[r²SCAN] indium monophosphide (InP), P vacancy paired with a Be substitutional on In, charge 0, Cs symmetry, local vibrational mode: the 6th highest of 9, mostly of atoms other than the defect's Be, in a phonon gap: share of the mode's kinetic energy (on a P 2.17 Å from the defect's Be, the higher in share of 2 such) = 0.19, share of the mode's kinetic energy (on a P 2.17 Å from the defect's Be, the lower in share of 2 such) = 0.17, share of the mode's kinetic energy (on a nearby P) = 0.13
[r²SCAN] cadmium(II) telluride (CdTe), interstitial H atom paired with an interstitial H atom, charge 0, D2d symmetry, local vibrational mode: the highest of 5, mainly a stretch of H-H: share of the mode's kinetic energy (on one of the defect's two H) = 0.50, share of the mode's kinetic energy (on the other of the defect's two H) = 0.50, angle of the motion from a ⟨100⟩ direction (for the other of the defect's two H) = 2 degrees
[r²SCAN] sapphire (aluminum(III) oxide), La substitutional on Al paired with a C substitutional on Al, charge +1, C1 symmetry, local vibrational mode: the 3rd highest of 3, mostly of atoms other than the defect's C: share of the mode's kinetic energy (on an O 1.30 Å from the defect's C, the higher in share of 2 such) = 0.34, share of the mode's kinetic energy (on an O 1.30 Å from the defect's C, the lower in share of 2 such) = 0.33, share of the mode's kinetic energy (on an O 1.28 Å from the defect's C) = 0.32
[r²SCAN] 4H-carborundum, vanadium substitutional on Si paired with a P substitutional on Si, 4H polytype, charge +1, C1 symmetry, local vibrational mode: the only one, mostly of atoms other than the defect's P, in a phonon gap: share of the mode's kinetic energy (on a C 1.79 Å from the defect's P) = 0.54, share of the mode's kinetic energy (on a nearby V) = 0.05, share of the mode's kinetic energy (on a C 1.81 Å from the defect's P) = 0.04
[r²SCAN] germanium (Ge), interstitial H atom paired with substitutional S, at the measured lattice, charge +1, C3v symmetry, local vibrational mode: the 2nd highest of 3, a bend or wag of H across its bond to Ge, 2-fold degenerate (remark: the cell may be too small): share of the mode's kinetic energy (on the defect's H) = 0.97
[r²SCAN] gallium mononitride (GaN), interstitial Be atom paired with a Ca substitutional on Ga, charge +1, C1 but nearly Cs symmetry, local vibrational mode: the 2nd highest of 9 found about its light atoms (remark: further local modes may be missing): share of the mode's kinetic energy (on the defect's Be) = 0.55, share of the mode's kinetic energy (on an N 1.67 Å from the defect's Be) = 0.14, share of the mode's kinetic energy (on an N 1.68 Å from the defect's Be) = 0.14, angle of the motion from the c axis (for the defect's Be) = 90 degrees
[r²SCAN] zinc monoselenide (ZnSe), Se vacancy paired with a N substitutional on Se, charge +1, Cs symmetry, local vibrational mode: the highest of 4, mainly a stretch of Zn-N (remark: the structure may be metastable in r2SCAN): share of the mode's kinetic energy (on the defect's N) = 0.91, share of the mode's kinetic energy (on a Zn 1.91 Å from the defect's N) = 0.07, angle of the motion from a ⟨100⟩ direction (for the defect's N) = 25 degrees
[r²SCAN] alpha-quartz GeO2 (P3121), Si on Ge's site, charge 0, C2 symmetry, local vibrational mode: the 8th highest of 10, in a phonon gap: share of the mode's kinetic energy (on an O 1.62 Å from the defect's Si, the higher in share of 2 such) = 0.21, share of the mode's kinetic energy (on an O 1.62 Å from the defect's Si, the lower in share of 2 such) = 0.21, share of the mode's kinetic energy (on the defect's Si) = 0.19, share of the mode's kinetic energy (on an O 1.63 Å from the defect's Si, the higher in share of 2 such) = 0.09, share of the mode's kinetic energy (on an O 1.63 Å from the defect's Si, the lower in share of 2 such) = 0.09, share of the mode's kinetic energy (on a nearby Ge, the higher in share of 2 such) = 0.03
[r²SCAN] zirconium(IV) silicate (ZrSiO₄) (I4₁/amd), interstitial H atom paired with a F substitutional on O, charge 0, C1 symmetry, local vibrational mode: the 3rd highest of 4, in a phonon gap: share of the mode's kinetic energy (on a nearby O, the higher in share of 2 such) = 0.24, share of the mode's kinetic energy (on a Si 1.46 Å from the defect's H) = 0.22, share of the mode's kinetic energy (on the defect's H) = 0.17, share of the mode's kinetic energy (on a nearby O, the lower in share of 2 such) = 0.10
[r²SCAN] zinc monoxide (ZnO), interstitial Li atom paired with a Li substitutional on Zn, charge 0, Cs symmetry, local vibrational mode: the 4th highest of 8, in a phonon gap (remark: the structure may be metastable in r2SCAN): share of the mode's kinetic energy (on a Zn 2.56 Å from the defect's Li, the 4th highest in share of 4 such) = 0.03, angle of the motion from the c axis (for the defect's Li with the longer distance to its nearest O) = 89 degrees
[r²SCAN] HfZrO4 (Pc), interstitial H next to interstitial H, polar orthorhombic phase, Hf and Zr in alternate (001) planes, charge -2, C1 symmetry, local vibrational mode: the 4th highest of 6: share of the mode's kinetic energy (on the defect's H with the shorter distance to its nearest Zr) = 0.94, share of the mode's kinetic energy (on the defect's H with the longer distance to its nearest Zr) = 0.02, share of the mode's kinetic energy (on an O 2.17 Å from the defect's H) = 0.02
[r²SCAN] aluminium arsenide (AlAs), As vacancy paired with a C substitutional on As, charge 0, Cs symmetry, local vibrational mode: the 9th highest of 11 found about its light atoms, mostly of atoms other than the defect's C, in a phonon gap (remark: the defect has a further local mode, which wasn't calculated): share of the mode's kinetic energy (on an Al 1.96 Å from the defect's C) = 0.24, share of the mode's kinetic energy (on an Al 2.04 Å from the defect's C, the highest in share of 3 such) = 0.11, share of the mode's kinetic energy (on an Al 2.04 Å from the defect's C, the 2nd highest in share of 3 such) = 0.10, share of the mode's kinetic energy (on an Al 2.04 Å from the defect's C, the 3rd highest in share of 3 such) = 0.10, share of the mode's kinetic energy (on the defect's C) = 0.10, share of the mode's kinetic energy (on a nearby As) = 0.06
[r²SCAN] α-quartz silicon(IV) oxide, Si vacancy paired with a S substitutional on O, charge 0, C1 symmetry, local vibrational mode: the highest of 2, mostly of atoms other than the defect's S, in a phonon gap (remark: the defect's name may not fit its relaxed structure): share of the mode's kinetic energy (on a nearby O, the higher in share of 2 such) = 0.30, share of the mode's kinetic energy (on an O 1.61 Å from the defect's S, the higher in share of 2 such) = 0.18, share of the mode's kinetic energy (on a nearby Si) = 0.14, share of the mode's kinetic energy (on an O 1.61 Å from the defect's S, the lower in share of 2 such) = 0.13, share of the mode's kinetic energy (on the defect's S) = 0.04, share of the mode's kinetic energy (on a nearby O, the lower in share of 2 such) = 0.02
[r²SCAN] monoclinic gallium sesquioxide, Si substitutional on Ga paired with a C substitutional on O, charge 0, at a 3-fold site of O and a 4-fold site of Ga, C1 symmetry, local vibrational mode: the 2nd highest of 4 (remark: may lie within the host's longitudinal optical band): share of the mode's kinetic energy (on the defect's Si) = 0.29, share of the mode's kinetic energy (on an O 1.67 Å from the defect's Si, the higher in share of 2 such) = 0.28, share of the mode's kinetic energy (on an O 1.67 Å from the defect's Si, the lower in share of 2 such) = 0.16, share of the mode's kinetic energy (on an O 1.69 Å from the defect's Si) = 0.05
[r²SCAN] wurtzite AlN (P63mc), B on Al's site next to Hf on Al's site, charge +1, C1 symmetry, local vibrational mode: the highest of 2, mainly a stretch of N-B, in a phonon gap: share of the mode's kinetic energy (on the defect's B) = 0.17, share of the mode's kinetic energy (on an N 1.67 Å from the defect's B) = 0.15, share of the mode's kinetic energy (on an N 1.64 Å from the defect's B) = 0.15, share of the mode's kinetic energy (on an N 1.68 Å from the defect's B) = 0.04, share of the mode's kinetic energy (on an N 1.70 Å from the defect's B) = 0.03
[r²SCAN] monoclinic HfO2 (P21/c), La on Hf's site next to interstitial H, charge 0, C1 symmetry, local vibrational mode: the highest of 2, mainly a stretch of O-H: share of the mode's kinetic energy (on the defect's H) = 0.94, share of the mode's kinetic energy (on an O 0.98 Å from the defect's H) = 0.06